Simulation summary

crystal & symmetry & system & theory & remark & result \\
\hline
calcium and zirconium co-doped zinc blende GaN, 25 at.% Ca and 25 at.% Zr on the cation sublattice & - & zero stress, one Ga$_{24}$Ca$_{12}$Zr$_{12}$N$_{48}$ special quasirandom structure (SQS) & DFT-PBEsol & not checked against measurements & cell parameter a 4.796 Å \\
isolated system of one neutral cadmium atom and one neutral hafnium atom & - & lowest-lying state found, classical elastic scattering, repulsive part of the interaction, Cd initially at rest, vs. Hf lab kinetic energy & scalar-relativistic r2SCAN & not checked against measurements & nuclear stopping cross section per target atom at a projectile energy of 259 eV 646 eV Å²; nuclear stopping cross section per target atom at a projectile energy of 776 eV 1250 eV Å²; nuclear stopping cross section per target atom at a projectile energy of 2588 eV 2430 eV Å²; nuclear stopping cross section per target atom at a projectile energy of 7763 eV 4120 eV Å² \\
indium zinc oxide (amorphous, 1 In per 2 Zn) & - & In atom (bonded to 6 O; 3.99 Å from the defect) at an O vacancy holding two H (charge +2; as one H on metal and a hydroxyl; the missing O was bonded to 2 In and 2 Zn; nearest metals Zn at 2.0 Å, In at 2.1 Å, In at 2.6 Å, Zn at 3.0 Å and Zn at 3.0 Å) & DFT-r2SCAN & such values missed their lab check, which had only other elements; a learned potential made the glass & ¹¹⁵In quadrupolar coupling constant C_Q -170 MHz; electric field gradient asymmetry parameter 0.71 \\
bond-breaking step that turns adsorbed CH$_3$CO into adsorbed CH$_3$C plus oxygen adatom on Co/Si-terminated CoSi$_2$(110) & - & - & optB88-vdW//rev-vdW-DF2 & the same calculation in rev-vdW-DF2 missed its lab check & activation energy from the adsorbed reactant 0.57 eV \\
gas-phase reaction Ta(SiH3)F4 → Ta(SiH3)F3 + F & - & - & PBE0-D3(BJ) & - & bond strength as the dissociation enthalpy at T = 298 K 564.1 kJ/mol; entropy of reaction, ΔS$_{rxn}$ (T = 298 K, P = 1 bar) 157 J/(mol K) \\
aqueous-phase Si–H hydrolysis by H2O in the Si(SiH$_3$)(OH)$_2$-H cluster model of Si & - & microsolvated by 3 additional waters, in pure water, associative channel & LC-ωPBE-D3(BJ)/SMD//B3LYP-D4 & this method missed its lab check & reactant-complex free energy at 25 °C, referenced to the free reactants 11.0 kJ/mol; ΔG$_{IM}$ relative to the sum of the isolated reactants (adduct intermediate, T = 25 °C) 93.5 kJ/mol; ΔG‡ of TS2 (Si–H scission with H transfer, 25 °C) measured from the separated reactants 97.6 kJ/mol; relative Gibbs energy of the post-reaction complex (25 °C, separated reactants as zero) -67.7 kJ/mol \\
alpha-quartz SiO2 & P3221 & Pb on Si's site, net spin 1 μB at charge -1 and 0 μB at charge -2 & DD-r2SCAN & - & mass-weighted lattice relaxation ΔQ between the -1 and -2 charge states 11.38 amu^½ Å; largest single-atom relaxation between charge states -1 and -2 1.16 Å \\
amorphous InGaZnO4 & - & O atom (bonded to 1 Ga and 3 Zn; 2.94 Å from the defect) at an O vacancy (charge 0; the missing O was bonded to 3 In and 1 Zn; nearest metals Zn at 1.6 Å, In at 2.0 Å, In at 2.3 Å, In at 2.5 Å and Zn at 3.0 Å) & DFT-r2SCAN & not checked against measurements; a learned potential made the glass; with the core hole its sign may differ & initial-state O 1s core-level shift (CLS) from the mean O binding energy in the defect-free film 0.79 eV; initial-state ΔBE(O 1s) vs. the same atom without the defect 0.01 eV \\